[rev-vdW-DF2//r²SCAN+rVV10] Si0.5Ge0.5(100)-(2×1), with one H on each dimer atom, etch step (*Ge)(*GeH)(*Si)SiH + HF(g) → (*GeH)(*Si)SiHF + *GeH (HF breaking the Si-Ge back bond), at the Si that starts bonded to H at 1.49, Si at 2.36, Ge at 2.40 and Ge at 2.45 Å, whose 2.40 Å bond breaks, 1.22 nm² cell (remark: not checked against measurements; one random arrangement of the alloy): adsorption energy before reaction (negative if bound) = -0.20 eV, reaction energy (from the separated reactants to the product) = -0.26 eV
[RPBE//r²SCAN+rVV10] Si(100)-(2×1), with one H on each dimer atom, reaction Si-H* + SiMe3(NMe2) → Si-NMe2* + SiHMe3 (ligand's swap with surface hydrogen), 1.18 nm² cell (remark: not checked against measurements): adsorption energy before reaction (negative if bound) = 0.32 eV, reaction energy (from the separated reactants to the separated products) = 0.19 eV, reaction energy (from the separated reactants to the adsorbed products, before desorption) = 0.42 eV, desorption energy of the gaseous product = -0.23 eV